First-principles data

Pb2ScBa3O9 in P-3m1, V_Ba⁰ center (site 2 of 2), 30 atoms/cell / HSE / D(E) averaged from about 0.4 eV below to about 0.4 eV above EF 0.663 states/eV per atom
ScPtGaAl in Cmc21, (010) surface, 9.7 Å film / r2SCAN+SOC / surface energy γ 1.52 J m⁻²